First-principles data

compound & symmetry & theory & result & measured \\
\hline
NaOH (sodium hydroxide) & P21/m & r²SCAN+rVV10 shifted to the HSE06 gap & n (E ∥ a, λ = 589 nm) 1.49; refractive index at 589 nm for light polarized along b 1.51; refractive index n for 589 nm light polarised normal to (001) 1.53 & NaOH (orthorhombic, Cmcm): refractive index 1.457 (at 589 nm, least principal value) \\
ZrPt2Zn2 & P21/m & DFT-r2SCAN & ρλ along the worst axis 24.2 ×10⁻¹⁶ Ω m² & - \\
LaMg7Ni5 & Imm2 & DFT-r2SCAN & interband contribution to ε2 at 0.5 eV 110; interband contribution to ε2 at 0.75 eV 58; interband contribution to ε2 at 1 eV 39; interband contribution to ε2 at 1.25 eV 30; interband contribution to ε2 at 1.5 eV 23; interband contribution to ε2 at 2 eV 16 & - \\
Mg3AuN & Pm-3m & DFT-r2SCAN & Mg-site Vzz -3.86 ×10²¹ V/m²; electric field gradient asymmetry η at the magnesium nucleus 0.00; magnitude of e²qQ/h at the Mg site 18.6 MHz; Mg NQR frequency ν_NQR (highest line) 5.58 MHz; Au-site Vzz 0.00 ×10²¹ V/m²; N-site Vzz 0.00 ×10²¹ V/m² & - \\
Gd2TcGa6 & Fm-3m & DFT-r2SCAN & average atomic basin volume of gadolinium from Bader analysis 18.1 Å^3; average atomic basin volume of technetium from Bader analysis 20.1 Å^3; average atomic basin volume of gallium from Bader analysis 18.9 Å^3 & - \\
KTlF3 & P-1 & DFT-r2SCAN & first-neighbor distance r(Tl–F) 2.18 Å; first-neighbor distance r(K–F) 2.63 Å & - \\
Pd3PtIn4 & R3 & DFT-r2SCAN & first-neighbor distance r(Pd–In) 2.74 Å; first-neighbor distance r(Pt–In) 2.75 Å & - \\
Zn2MnSbO6 & P1 & r²SCAN+U & ΔEf -1.8 eV/atom & - \\
FeCo3P4 & Pm & DFT-r2SCAN & density of states at the Fermi level 0.34 per eV per atom & - \\
Ti6Pd5Ge & Cmmm & DFT-r2SCAN & Ti 3d electron count per atom (filled states) 2.8; occupied Ti 3d band center relative to the Fermi level -1.84 eV; Pd 4d electron count per atom (filled states) 9.2; occupied Pd 4d band center relative to the Fermi level -3.84 eV; Ge 4s electron count per atom (filled states) 1.5; occupied Ge 4s band center relative to the Fermi level -9.31 eV & - \\
Sr2PdGa7 & P-4m2 & DFT-r2SCAN & interband contribution to ε2 at 0.5 eV 52; interband contribution to ε2 at 0.75 eV 45; interband contribution to ε2 at 1 eV 23; interband contribution to ε2 at 1.25 eV 19; interband contribution to ε2 at 1.5 eV 16; interband contribution to ε2 at 2 eV 26 & - \\
K3Pu(PO4)2 & P21/m & DFT-r2SCAN & on-site magnetic moment m_Pu 4.45 μ_B & - \\
Ca4PtAu & C2/c & DFT-r2SCAN & Ca 3d partial density of states at the Fermi level per eV per Ca atom 0.41; Pt 5d partial density of states at the Fermi level per eV per Pt atom 0.10; Au 5d partial density of states at the Fermi level per eV per Au atom 0.032 & - \\
Ba3SrCa2S6 & C2/m & DFT-HSE06 & theoretical band gap Eg 3.1 eV & - \\
NbV4W3 & Pmmm & DFT-r2SCAN & Re εr at 633 nm wavelength 2.7; imaginary permittivity ε″ at 633 nm 25 & - \\
ZnInF5·7H2O & P-1 & r²SCAN+rVV10 & O 2p electron count per atom (filled states) 5.1; occupied O 2p band center relative to the valence band maximum -3.49 eV; H 1s electron count per atom (filled states) 0.3; occupied H 1s band center relative to the valence band maximum -6.52 eV; F 2p electron count per atom (filled states) 5.6; occupied F 2p band center relative to the valence band maximum -2.47 eV & - \\
Zr4RhPd & P4/mmm & DFT-r2SCAN & Re εr at 633 nm wavelength -3.1; imaginary permittivity ε″ at 633 nm 31 & - \\
KEuPO4 & Pnma & DFT-r2SCAN & stiffness coefficient c44 12.5 GPa; stiffness coefficient c55 35.2 GPa; stiffness coefficient c66 39.6 GPa & - \\
Cs3PuF7 & Cm & r²SCAN+U & average partial charge on cesium by Bader partitioning 0.92 e; average partial charge on plutonium by Bader partitioning 2.76 e; average partial charge on fluorine by Bader partitioning -0.79 e & - \\
Sc4PdGa & Cm & DFT-r2SCAN & volume per atom 21 Å3/atom & - \\
KS2O3 (potassium tetrathionate) & Cc & DFT-r2SCAN & electron effective mass along c 3.9 mₑ; electron effective mass along b 37 mₑ & - \\
CaZnAl & C2/m & DFT-r2SCAN & B0 53 GPa & - \\
Ti2CoAl3 & P63/mmc & DFT-r2SCAN & Ti 3d partial density of states at the Fermi level per eV per Ti atom 0.67; Co 3d partial density of states at the Fermi level per eV per Co atom 0.64; Al 3p partial density of states at the Fermi level per eV per Al atom 0.14 & - \\
C8H2N10O9 & Fdd2 & r²SCAN+rVV10 & volume per atom 11 Å3/atom & - \\